First-principles data

With transition-state theory on r2SCAN+rVV10, we obtain for the reaction HfCp(NMe2)3 → Hf(C5H5)(NMe2)2* + NMe2* (HfCp(NMe2)3 = (cyclopentadienyl)tris(dimethylamido)hafnium) at a full inhibitor layer of (dimethylamino)dimethyl(octyl)silane (bound by SiMe2(nOct)(NMe2) → SiC12H28N* + ½ H2; 1.3 per nm²) on pristine Cu(111) (1.48 nm² cell, gas at 10 Pa) (remark: not checked against measurements; an unconfirmed saddle; with estimated vibrations) a log10 of the prefactor of the reaction from the adsorbed state in s⁻¹ (250 °C) of 9.8 and a log10 of the rate constant of the reaction from the adsorbed state in s⁻¹ (250 °C) of -14.1.
Calculations on the reaction NiCp2 → C10H9Ni* + H* (by C-H scission; NiCp2 = bis(cyclopentadienyl)nickel) at a full inhibitor layer of aniline (bound by aniline → C6H6N* + ½ H2; 1.9 per nm²), less one molecule per cell, on pristine Ru(0001) (1.57 nm² cell) with r2SCAN+rVV10 (remark: not checked against measurements) yield a reaction energy (from the separated reactants to the adsorbed products) of -3.61 eV.
Calculations on the reaction O-[C3H9Si]* + TiBr4 → O-TiBr3* + [C3H9Si]Br at a full inhibitor layer of (dimethylamino)trimethylsilane (bound by SiMe3(NMe2) + H* → SiC3H9* + C2H7N; 2.8 per nm²), less one molecule per cell, on amorphous SiO2 with 4.1 OH per nm² (1.45 nm² cell, gas at 10 Pa) with transition-state theory on optB88-vdW//r2SCAN+rVV10 (remark: not checked against measurements; one patch of a glass that a learned potential made; the slab has a lower form; with estimated vibrations) yield a log10 of the rate constant of the reaction from the adsorbed state in s⁻¹ (400 °C) of -2.3.
Calculations on the reaction [CH3O]* + Ru(tmm)(CO)3 → [CH3O]Ru(tmm)(CO)2* + CO (Ru(tmm)(CO)3 = tricarbonyl(trimethylenemethane)ruthenium) at a full inhibitor layer of trimethoxy(phenyl)silane (bound by SiPh(OMe)3 → SiC8H11O2* + CH3O*; 1.1 per nm²) on bare TiN(100) slab (1.78 nm² cell, gas at 10 Pa) with transition-state theory on rev-vdW-DF2//r2SCAN+rVV10 (remark: not checked against measurements; with estimated vibrations) yield a Arrhenius activation energy of desorption of the gaseous product (250 °C) of 0.60 eV and a log10 of the rate constant of desorption of the gaseous product in s⁻¹ (250 °C) of 10.3.